Simulation summary

- Al4SiO8 [C2/m], B on Si's site: r²SCAN with HSE06 band edges transition level above valence band (0/-1) 2.21 eV, transition level below conduction band (0/-1) 4.42 eV
- Ca2ScSbO6 [P21/c], F on O's site, site 4e at 0.16 0.03 0.26: HSE06 transition level above valence band (+1/-1) 4.36 eV, transition level below conduction band (+1/-1) 1.42 eV